Calculated properties

layer of atomic H on the Si-terminated C49-TiSi2(021) surface, axes a < c < b, 9.8 H atoms/nm²
functional: r2SCAN+rVV10 on rescaled rev-vdW-DF2 geometries
remark: the same calculation in rev-vdW-DF2 missed its lab check on pure metals; the real surface would probably be partly covered by its own adatoms
mean adsorption energy per H atom relative to gaseous ½ H2, negative if exothermic: -0.27 eV

a layer of atomic H on the Mo(100) surface, 15.1 H atoms/nm²
functional: BEEF-vdW on rescaled rev-vdW-DF2 geometries
remark: the same calculation in rev-vdW-DF2 missed its lab check on pure metals
mean adsorption energy per H atom relative to gaseous ½ H2, negative if exothermic: -0.46 eV